DFT results

| crystal | space group | system | method | remark | overall energy of reaction per atom etched [eV] |
|---|---|---|---|---|---|
| bulk PdCl₂ crystal | Pnnm | etch reaction PdCl2(s) + Hhfac(g) → PdCl(hfac)(g) + HCl(g) | rev-vdW-DF2//r2SCAN+rVV10 | only r2SCAN+rVV10 has a lab check's verdict | 2.26 |
| fluorinated (-111) surface of monoclinic ZrO₂ with 18.0 F atoms per nm² | - | reaction Zr* + 4 F* + 4 CH3COOH(g) → Zr vacancy + Zr(CH3COO)4(g) + 4 HF(g) at a top Zr atom (originally bonded to 6 F; already out on the surface, 6.4 Å from its lattice site), restructured surface, 1.33 nm² supercell | HSE06-D3(BJ)//r2SCAN+rVV10 | r2SCAN+rVV10 missed its lab check on which materials etch; the surface has many rebuilt forms, and lower ones may exist; the surface is metastable, as it has a lower form | 2.96 |
| beta-ZrF₄ (100) | - | reaction Zr* + 4 F* + 2 CF3COOH(g) → Zr vacancy + ZrF2(CF3COO)2(g) + 2 HF(g) at a top Zr atom (originally bonded to 6 F), 1.54 nm² supercell | RPBE//r2SCAN+rVV10 | r2SCAN+rVV10 missed its lab check on which materials etch | 1.56 |
| bulk Sc2O3 | Ia-3 | etch reaction 1/2 Sc2O3(s) + 3 H(Me2amd)(g) → Sc(Me2amd)3(g) + 1.5 H2O(g) (Me2amd = N,N'-dimethylacetamidinate) | RPBE//r2SCAN+rVV10 | only r2SCAN+rVV10 has a lab check's verdict | 1.76 |
| MnCl₂(10-14) facet | - | reaction Mn* + 2 Cl* + PF3(g) → Mn vacancy + MnCl2(PF3)(g) at a top Mn atom (originally bonded to 5 Cl), 1.58 nm² supercell | rev-vdW-DF2//r2SCAN+rVV10 | not checked against measurements | 2.07 |
| α-AlF3(11-20) | - | reaction Al* + 3 F* + SiBr4(g) → Al vacancy + AlF2Br(g) + SiFBr3(g) at a top Al atom (originally bonded to 5 F), 1.39 nm² cell | rev-vdW-DF2//r2SCAN+rVV10 | r2SCAN+rVV10 missed its lab check on which materials etch | 3.29 |
| bulk LaCl3 | P63/m | etch reaction LaCl3(s) + 2 PF3(g) → LaCl3(PF3)2(g) | ωB97M-V//r2SCAN+rVV10 | only r2SCAN+rVV10 has a lab check's verdict | 3.07 |
| amorphous HfOF₂ (a-HfOF₂) | - | reaction Hf* + 4 F* + 2 Zn(C2H5)2(g) → Hf vacancy + HfF2(C2H5)2(g) + 2 ZnF(C2H5)(g) at a top Hf atom (originally bonded to 6 F), 1.39 nm² supercell | ωB97M-V//r2SCAN+rVV10 | r2SCAN+rVV10 missed its lab check on which materials etch; one site of one small amorphous model | 5.28 |
| β-ZrF₄(100) with one extra ZrF₄ unit | - | reaction Zr* + 4 F* + THF(g) → ZrF4(THF)(g) at the added Zr atom (originally bonded to 6 F), 1.54 nm² supercell | RPBE//r2SCAN+rVV10 | not checked against measurements | -0.69 |
| HfF₄(-111) facet | - | reaction Hf* + 4 F* + C2H6(g) → Hf vacancy + HfF3(C2H5)(g) + HF(g) at a top Hf atom (originally bonded to 6 F), 1.78 nm² supercell | HSE06-D3(BJ)//r2SCAN+rVV10 | r2SCAN+rVV10 missed its lab check on which materials etch | 5.03 |
| bulk CdF₂ crystal | Fm-3m | etch reaction CdF2(s) + HCOOH(g) → CdF(HCOO)(g) + HF(g) | rev-vdW-DF2//r2SCAN+rVV10 | only r2SCAN+rVV10 has a lab check's verdict | 2.25 |
| bulk CuBr crystal | F-43m | etch reaction CuBr(s) + CO(g) → CuBr(CO)(g) | HSE06-D3(BJ)//r2SCAN+rVV10 | only r2SCAN+rVV10 has a lab check's verdict | 0.86 |
| bulk CuCl crystal | F-43m | etch reaction CuCl(s) + HCOOH(g) → Cu(HCOO)(g) + HCl(g) | r2SCAN+rVV10 | - | 3.35 |
| MgF₂(110) facet | - | reaction Mg* + 2 F* + 2 HI(g) → Mg vacancy + MgI2(g) + 2 HF(g) at a top Mg atom (originally bonded to 5 F), 1.58 nm² supercell | rev-vdW-DF2//r2SCAN+rVV10 | r2SCAN+rVV10 missed its lab check on which materials etch | 5.06 |
| bulk ScF₃ crystal | Pm-3m | etch reaction ScF3(s) + 2 NH3(g) → ScF(NH2)2(g) + 2 HF(g) | rev-vdW-DF2//r2SCAN+rVV10 | only r2SCAN+rVV10 has a lab check's verdict | 5.87 |
| α-Al₂O₃(0001) slab with a fluorinated surface holding 15.3 F per nm² | - | reaction Al* + 3 F* + 2 iPrOH(g) → Al vacancy + AlF(OiPr)2(g) + 2 HF(g) at a top Al atom (originally bonded to 3 O and 3 F), 1.37 nm² supercell | rev-vdW-DF2//r2SCAN+rVV10 | r2SCAN+rVV10 missed its lab check on which materials etch | 4.93 |
| fluorinated bixbyite Y₂O₃(111), F areal density 3.1 × 10¹⁴ cm⁻² | - | reaction Y* + 3 F* + 3 HCOOH(g) → Y vacancy + Y(HCOO)3(g) + 3 HF(g) at a top Y atom (originally bonded to 3 O and 3 F), 1.94 nm² supercell | rev-vdW-DF2//r2SCAN+rVV10 | r2SCAN+rVV10 missed its lab check on which materials etch | 7.44 |
| fluorinated (110) face of rutile-phase SnO₂ carrying 9.3 fluorine atoms per square nanometer | - | reaction Sn* + 4 F* + 2 Zn(C2H5)2(g) → Sn vacancy + SnF2(C2H5)2(g) + 2 ZnF(C2H5)(g) at a top Sn atom (originally bonded to 5 O and 1 F), 1.29 nm² supercell | ωB97M-V//r2SCAN+rVV10 | r2SCAN+rVV10 missed its lab check on which materials etch; sensitive to the slab's thickness | 4.39 |
| ZnF₂(110) surface with one added formula unit of ZnF₂ | - | reaction Zn* + 2 F* + H(Me2amd)(g) → ZnF(Me2amd)(g) + HF(g) (Me2amd = N,N'-dimethylacetamidinate) at the added Zn atom (originally bonded to 5 F), 1.65 nm² supercell | ωB97M-V//r2SCAN+rVV10 | r2SCAN+rVV10 missed its lab check on which materials etch | 2.27 |
| AgCl(100) facet | - | reaction Ag* + Cl* + Hhfac(g) → Ag vacancy + Ag(hfac)(g) + HCl(g) at a top Ag atom (originally bonded to 4 Cl), 1.81 nm² supercell | rev-vdW-DF2//r2SCAN+rVV10 | r2SCAN+rVV10 missed its lab check on which materials etch; the whole slab distorted, so it may not be the real surface | 2.79 |
| bulk PbF₂ crystal | Fm-3m | etch reaction PbF2(s) + 2 CH3OH(g) → Pb(OCH3)2(g) + 2 HF(g) | ωB97M-V//r2SCAN+rVV10 | only r2SCAN+rVV10 has a lab check's verdict | 3.56 |
| bare MgO(100) surface | - | reaction Mg* + 2 CH3SH(g) → Mg vacancy holding 2 H + Mg(SCH3)2(g) at a top Mg atom (originally bonded to 5 O), 1.41 nm² supercell | r2SCAN+rVV10 | this method missed its lab check on which materials etch | 2.90 |
| bulk SrF₂ crystal | Fm-3m | etch reaction SrF2(s) + en(g) → SrF2(en)(g) (en = ethylenediamine) | HSE06-D3(BJ)//r2SCAN+rVV10 | only r2SCAN+rVV10 has a lab check's verdict | 3.16 |
| BaF2(111) | - | reaction Ba* + 2 F* + TMEDA(g) → Ba vacancy + BaF2(TMEDA)(g) (TMEDA = tetramethylethylenediamine) at a top Ba atom (originally bonded to 7 F), 1.48 nm² cell | rev-vdW-DF2//r2SCAN+rVV10 | not checked against measurements | 4.35 |
| CrF3(01-12) at its fivefold site | - | reaction Cr* + 3 F* + H(Me2amd)(g) → Cr vacancy + CrF2(Me2amd)(g) + HF(g) (Me2amd = N,N'-dimethylacetamidinate) at a top Cr atom (originally bonded to 5 F), 1.27 nm² cell | HSE06-D3(BJ)//r2SCAN+rVV10 | r2SCAN+rVV10 missed its lab check on which materials etch; includes a rearrangement of the surface | 5.54 |
| bulk CuCl₂ crystal | C2/m | etch reaction CuCl2(s) + 2 SMe2(g) → CuCl2(SMe2)2(g) | r2SCAN+rVV10 | - | -0.25 |
| bulk GaF₃ crystal | R-3c | etch reaction GaF3(s) + 2 iPrOH(g) → GaF(OiPr)2(g) + 2 HF(g) | rev-vdW-DF2//r2SCAN+rVV10 | only r2SCAN+rVV10 has a lab check's verdict | 2.54 |
| SnF₄(001) facet | - | reaction Sn* + 4 F* + 2 Si(CH3)3(OCH3)(g) → Sn vacancy + SnF2(OCH3)2(g) + 2 SiF(CH3)3(g) at a top Sn atom (originally bonded to 6 F), 1.65 nm² supercell | ωB97M-V//r2SCAN+rVV10 | r2SCAN+rVV10 missed its lab check on which materials etch | 3.73 |
| δ-ZnCl₂(100) surface | - | reaction Zn* + 2 Cl* + SMe2(g) → Zn vacancy + ZnCl2(SMe2)(g) at a top Zn atom (originally bonded to 4 Cl), 1.82 nm² supercell | ωB97M-V//r2SCAN+rVV10 | not checked against measurements | 1.74 |
| YF₃(010) surface with one added formula unit of YF₃ | - | reaction Y* + 3 F* + HCl(g) → YF2Cl(g) + HF(g) at the added Y atom (originally bonded to 6 F), 1.66 nm² supercell | r2SCAN+rVV10 | this method missed its lab check on which materials etch | 3.49 |
| anatase TiO₂(101) fluorinated to 10.3 F per nm² | - | reaction Ti* + 4 F* + 3 HI(g) → Ti vacancy + TiFI3(g) + 3 HF(g) at a top Ti atom (originally bonded to 4 O and 2 F), 1.16 nm² supercell | ωB97M-V//r2SCAN+rVV10 | r2SCAN+rVV10 missed its lab check on which materials etch | 4.73 |
| bulk LaF₃ crystal | P-3c1 | etch reaction LaF3(s) + 3 iPrOH(g) → La(OiPr)3(g) + 3 HF(g) | RPBE//r2SCAN+rVV10 | only r2SCAN+rVV10 has a lab check's verdict | 4.52 |